First-principles data

[HSE] regular As-As bond with 2 added H atoms near the Al2O3/As-terminated GaAs(001) interface, interface 1 (Al2O3 on the upper As-terminated GaAs(001) face), 1.0 Å into the GaAs (remark: one site in one model; one charge is only metastable; the passivant doesn't stay bonded at the defect; the defect moves or rebonds away from this site; its depth differs with its charge; this method missed its lab check): trap energy ET − EV for the +2/+1 transition, with respect to the GaAs valence band = -1.63 eV